- CSe2 [Cmce]: PET-OMat-S (machine-learned potential) (remark: doubtful: it includes the strain energy of another functional's geometry) energy relative to the Pbcn structure -1.37 meV/atom